First-principles data

* Ta2GeC [R3m, No. 160]: DFT-r2SCAN average atomic basin volume of tantalum from Bader analysis 13.1 Å³, average atomic basin volume of germanium from Bader analysis 18.8 Å³, average atomic basin volume of carbon from Bader analysis 11.3 Å³
* CeP5O14 (cerium pentaphosphate) [Pmna, No. 53]: r²SCAN+U average atomic basin volume of cerium from Bader analysis 17.4 Å³, average atomic basin volume of phosphorus from Bader analysis 2.9 Å³, average atomic basin volume of oxygen from Bader analysis 16.4 Å³
* C16H24Cl2N2O4 [P-1, No. 2]: r²SCAN+rVV10 average atomic basin volume of carbon from Bader analysis 8.0 Å³, average atomic basin volume of hydrogen from Bader analysis 5.5 Å³, average atomic basin volume of oxygen from Bader analysis 16.2 Å³, average atomic basin volume of nitrogen from Bader analysis 10.1 Å³, average atomic basin volume of chlorine from Bader analysis 27.9 Å³
* AlGaPd [I4mm, No. 107]: DFT-r2SCAN average atomic basin volume of palladium from Bader analysis 20.7 Å³, average atomic basin volume of gallium from Bader analysis 15.7 Å³, average atomic basin volume of aluminum from Bader analysis 8.5 Å³
* DyMoB4 [Pbam]: DFT-r2SCAN average atomic basin volume of dysprosium from Bader analysis 13.8 Å³, average atomic basin volume of molybdenum from Bader analysis 13.1 Å³, average atomic basin volume of boron from Bader analysis 9.1 Å³
* MnO5S [C2/c, No. 15]: r²SCAN+U average atomic basin volume of manganese from Bader analysis 6.7 Å³, average atomic basin volume of sulfur from Bader analysis 3.3 Å³, average atomic basin volume of oxygen from Bader analysis 13.5 Å³
* ScFeOs [Imma]: DFT-r2SCAN average atomic basin volume of scandium from Bader analysis 10.7 Å³, average atomic basin volume of iron from Bader analysis 14.0 Å³, average atomic basin volume of osmium from Bader analysis 22.4 Å³
* Co3Li4OF11 [P1, No. 1]: r²SCAN+U average atomic basin volume of lithium from Bader analysis 3.1 Å³, average atomic basin volume of cobalt from Bader analysis 7.5 Å³, average atomic basin volume of oxygen from Bader analysis 12.2 Å³, average atomic basin volume of fluorine from Bader analysis 13.3 Å³
* La8PtAg2 [C2/m]: DFT-r2SCAN average atomic basin volume of lanthanum from Bader analysis 29.7 Å³, average atomic basin volume of platinum from Bader analysis 36.7 Å³, average atomic basin volume of silver from Bader analysis 34.5 Å³
* HfLa3N4 [Cmmm, No. 65]: DFT-r2SCAN average atomic basin volume of lanthanum from Bader analysis 19.4 Å³, average atomic basin volume of hafnium from Bader analysis 12.2 Å³, average atomic basin volume of nitrogen from Bader analysis 15.2 Å³
* GaRu2LaC [Cmcm, No. 63]: DFT-r2SCAN average atomic basin volume of lanthanum from Bader analysis 19.9 Å³, average atomic basin volume of ruthenium from Bader analysis 18.5 Å³, average atomic basin volume of gallium from Bader analysis 14.7 Å³, average atomic basin volume of carbon from Bader analysis 12.1 Å³
* monoclinic GeO2 [P21/c]: DFT-r2SCAN average atomic basin volume of germanium from Bader analysis 6.0 Å³, average atomic basin volume of oxygen from Bader analysis 10.8 Å³
* Ca2Te3O8 [C2/c, No. 15]: DFT-r2SCAN average atomic basin volume of calcium from Bader analysis 12.2 Å³, average atomic basin volume of tellurium from Bader analysis 22.0 Å³, average atomic basin volume of oxygen from Bader analysis 17.2 Å³
* RhPdPtCu [P4mm]: DFT-r2SCAN average atomic basin volume of rhodium from Bader analysis 14.0 Å³, average atomic basin volume of palladium from Bader analysis 15.0 Å³, average atomic basin volume of platinum from Bader analysis 16.3 Å³, average atomic basin volume of copper from Bader analysis 10.6 Å³
* CrY2C2 [C2/m, No. 12]: DFT-r2SCAN average atomic basin volume of yttrium from Bader analysis 15.6 Å³, average atomic basin volume of chromium from Bader analysis 16.2 Å³, average atomic basin volume of carbon from Bader analysis 17.1 Å³
* Ag2Zn4Al3 [P3m1]: DFT-r2SCAN average atomic basin volume of silver from Bader analysis 18.3 Å³, average atomic basin volume of zinc from Bader analysis 15.9 Å³, average atomic basin volume of aluminum from Bader analysis 14.1 Å³
* CoMnS4 [P21/c]: DFT-r2SCAN average atomic basin volume of cobalt from Bader analysis 9.6 Å³, average atomic basin volume of manganese from Bader analysis 9.1 Å³, average atomic basin volume of sulfur from Bader analysis 16.7 Å³
* V2ZnAl [P4/mmm]: DFT-r2SCAN average atomic basin volume of vanadium from Bader analysis 12.9 Å³, average atomic basin volume of zinc from Bader analysis 17.5 Å³, average atomic basin volume of aluminum from Bader analysis 13.5 Å³
* TiVO3 [R-3]: r²SCAN+U average atomic basin volume of titanium from Bader analysis 7.0 Å³, average atomic basin volume of vanadium from Bader analysis 9.3 Å³, average atomic basin volume of oxygen from Bader analysis 12.0 Å³
* EuZn2Sn2 [P4/nmm]: DFT-r2SCAN average atomic basin volume of europium from Bader analysis 22.5 Å³, average atomic basin volume of zinc from Bader analysis 18.7 Å³, average atomic basin volume of tin from Bader analysis 29.3 Å³
* ZnFe8Sc3 [R3m, No. 160]: DFT-r2SCAN average atomic basin volume of scandium from Bader analysis 10.9 Å³, average atomic basin volume of iron from Bader analysis 15.3 Å³, average atomic basin volume of zinc from Bader analysis 15.8 Å³
* AlGa3Ru4 [Pmmm, No. 47]: DFT-r2SCAN average atomic basin volume of ruthenium from Bader analysis 17.5 Å³, average atomic basin volume of gallium from Bader analysis 10.8 Å³, average atomic basin volume of aluminum from Bader analysis 5.0 Å³
* SrRb2Br4 [Pbam, No. 55]: r²SCAN+rVV10 average atomic basin volume of rubidium from Bader analysis 28.3 Å³, average atomic basin volume of strontium from Bader analysis 19.9 Å³, average atomic basin volume of bromine from Bader analysis 44.5 Å³
* C10H20CdN10O10 [P-1, No. 2]: r²SCAN+rVV10 average atomic basin volume of cadmium from Bader analysis 14.6 Å³, average atomic basin volume of carbon from Bader analysis 6.6 Å³, average atomic basin volume of oxygen from Bader analysis 18.6 Å³, average atomic basin volume of nitrogen from Bader analysis 12.9 Å³, average atomic basin volume of hydrogen from Bader analysis 3.2 Å³
* Ni2PrGe2 [I4/mmm, No. 139]: DFT-r2SCAN average atomic basin volume of praseodymium from Bader analysis 19.6 Å³, average atomic basin volume of nickel from Bader analysis 14.0 Å³, average atomic basin volume of germanium from Bader analysis 18.4 Å³
* In5Rh [Pmma, No. 51]: DFT-r2SCAN average atomic basin volume of rhodium from Bader analysis 20.6 Å³, average atomic basin volume of indium from Bader analysis 23.1 Å³
* Rh6WSb [P4/mmm, No. 123]: DFT-r2SCAN average atomic basin volume of tungsten from Bader analysis 12.8 Å³, average atomic basin volume of rhodium from Bader analysis 14.7 Å³, average atomic basin volume of antimony from Bader analysis 15.9 Å³
* Ga2AuMg5 [Pbam, No. 55]: DFT-r2SCAN average atomic basin volume of magnesium from Bader analysis 7.1 Å³, average atomic basin volume of gold from Bader analysis 41.6 Å³, average atomic basin volume of gallium from Bader analysis 38.5 Å³
* Au2NiY8 [C2/m, No. 12]: DFT-r2SCAN average atomic basin volume of yttrium from Bader analysis 21.3 Å³, average atomic basin volume of nickel from Bader analysis 39.5 Å³, average atomic basin volume of gold from Bader analysis 41.9 Å³
* C15H12S4 [P21212]: r²SCAN+rVV10 average atomic basin volume of carbon from Bader analysis 10.9 Å³, average atomic basin volume of hydrogen from Bader analysis 6.0 Å³, average atomic basin volume of sulfur from Bader analysis 26.1 Å³
* Ga2RuNiSr [I-4m2, No. 119]: DFT-r2SCAN average atomic basin volume of strontium from Bader analysis 18.3 Å³, average atomic basin volume of nickel from Bader analysis 16.4 Å³, average atomic basin volume of ruthenium from Bader analysis 21.7 Å³, average atomic basin volume of gallium from Bader analysis 18.8 Å³
* Cu6KP2 [P4/mmm, No. 123]: DFT-r2SCAN average atomic basin volume of potassium from Bader analysis 20.9 Å³, average atomic basin volume of copper from Bader analysis 12.8 Å³, average atomic basin volume of phosphorus from Bader analysis 24.7 Å³